DFT results

AcMgSnH in P4/nmm | r2SCAN+rVV10 | net magnetization: 0.0 μ_B/atom